compound	space group	case	measured	theory	remark	result
Cd3Zn5O8	P3m1	Ni substituting for Zn (site 5 of 5), 1 in 15	-	r²SCAN	-	lattice parameter a 3.340 angstrom; c-axis length 22.08 angstrom; mean distance between the dopant and its 4 nearest neighbours 1.961 angstrom; change in average atomic volume -0.164 %
HfTiNi2Ge4	P4mm	Ta substituting for Hf, 1 in 4	-	HSE06	-	substitutional energy 1.0 eV
Hf3Zr2S8Te2	-	Ti-for-Zr substitution (next to 6 S) in a sheet, 1 of 4 replaced	-	r²SCAN	-	work function φ 5.2 eV
Ag2HgSiOTe2Se	Cm	-	-	r²SCAN	-	conduction-band effective mass 0.15 m_e
MgMnSn4	Fmmm	neutral vacant Mn site, 24-atom host supercell, chemical potentials taken from the elemental phases	-	LDA	doubtful: it includes the strain energy of another functional's geometry	E_form 0.2 eV
Cs2CaI2Cl2	I4/mmm	-	-	GGA-PBEsol	doubtful: two programs disagree under PBEsol	conduction-band effective mass 0.59 m_e
Si4CSn3	Pmm2	-	-	GFN1-xTB (tight binding)	-	volume 21 Å³ per atom
MoCoP	Pnma	-	-	r²SCAN	-	volume 12 Å³ per atom
Zr5Si2As	Fmmm	neutral vacant As site, 32 atoms per supercell	-	r²SCAN	-	mean radial shift ⟨Δr⟩ of the defect's first neighbours (negative if inward) 0.040 angstrom; largest displacement magnitude among host-lattice atoms 0.075 angstrom
Ge3C5	Cm	-	-	TASK	-	directional harmonic mean hole mass ⟨1/m_h*⟩⁻¹ 0.419 m_e
Zr3AlS	Cmcm	-	-	HSE12s+SOC	-	mean density of states in a window of roughly ±0.4 eV centred on E_F 0.548 states/eV per atom
IrPd2Te6	P-31m	(10-10) face, film 12.3 angstroms in thickness	-	HSE06	-	mean density of states in a window of roughly ±0.2 eV centred on E_F 0.388 states/eV per atom
Ge3Te4	R-3m	Sn-for-Ge substitution (site 1 of 2), 1 of 12 replaced	-	PET-OMat-S (machine-learned potential)	doubtful: it includes the strain energy of another functional's geometry	substitutional energy -0.4 eV
NaSrTa2O6	Cmmm	neutral Ta vacancy, 30-atom cell, from the pure elements	-	GGA-PBEsol	-	E_form 9.1 eV
Ag2CdPbTe4	Fmm2	-	-	LDA	-	mean density of states in a window of roughly ±0.4 eV centred on E_F 0.398 states/eV per atom
LiMnSb	P4/nmm	neutral Li-on-Mn antisite, 24-atom cell	-	r²SCAN	-	mean radial shift ⟨Δr⟩ of the defect's first neighbours (negative if inward) 0.021 angstrom; largest displacement magnitude among host-lattice atoms 0.045 angstrom
Co3Cu4	R3	-	-	optB88-vdW	-	computed band gap E_g 0.0 eV
AcFBrI	R3m	sheet, 1 layer	-	r²SCAN+D3(BJ)	-	computed band gap E_g 4.2 eV
Pt2S2SeTe	Cm	neutral vacant S site (site 2 of 4), 36-atom host supercell, chemical potentials taken from the elemental phases	-	MS-PBEl	doubtful: it includes the strain energy of another functional's geometry	E_form 1.3 eV
marcasite-type NiSe2	Pnnm	-	-	SCAN+rVV10	-	computed band gap E_g 0.0 eV
MoWRu4Ni4	Amm2	-	-	MS2	-	mean density of states in a window of roughly ±0.4 eV centred on E_F 1.176 states/eV per atom
Au2AgAl	P4/mmm	(110) face, film 8.7 angstroms in thickness	-	r²SCAN	-	work function φ 4.6 eV
Al5PAsSb3	R3m	(11-20) face, film 6.3 angstroms in thickness	-	HSE12	-	CBM depth below vacuum 4.8 eV
15R-ZnS	-	-	ZnS (phase not stated): band gap = 3.66 eV (300 K, direct)	mBJ	-	computed maximum gap around the Fermi energy 3.792 eV; computed occupied-unoccupied gap 3.792 eV
Sr3RuO6	R-3	neutral vacant Sr site, 40 atoms per supercell	-	AM05	-	mean density of states in a window of roughly ±0.4 eV centred on E_F 0.479 states/eV per atom; spin polarization ratio near the Fermi energy 55.71 %; M_tot per cell 5.999 μ_B; maximum local spin moment 1.005 μ_B
MnCu2Ga	Fm-3m	-	-	GGA-PBEsol	-	mean density of states in a window of roughly ±0.4 eV centred on E_F 0.364 states/eV per atom; spin polarization ratio near the Fermi energy -8.43 %; maximum local spin moment 3.413 μ_B
Ba2MgAu	R3m	Pb-for-Mg substitution, 1 of 7 replaced	-	PET-OMAD-S (machine-learned potential)	-	substitutional energy -0.6 eV
SrPdZn	Pnma	-	-	GGA-PBEsol	-	θ_D from the mean sound velocity 231.6 K
Ge7Si4C	Cm	neutral Ge vacancy (site 4 of 7), 36-atom cell, from the pure elements	-	r²SCAN+SOC	doubtful: it includes the strain energy of another functional's geometry	E_form 3.3 eV
Cs3RbCd4O2Se4	P1	-	-	HSE06	-	computed band gap E_g 2.5 eV
Mg2Zr2Ti	I4/mmm	(110) surface, 4.3 Å film	-	HSE06	doubtful: it includes the strain energy of another functional's geometry	surface energy γ 1.3 J/m²
Zr4Pd2Bi5Sb	Fmm2	-	-	HSE06	doubtful: it includes the strain energy of another functional's geometry	ΔE_mix vs. P-4m2 Zr2PdSb3 and P-4m2 Zr2PdBi3 10.10 meV/atom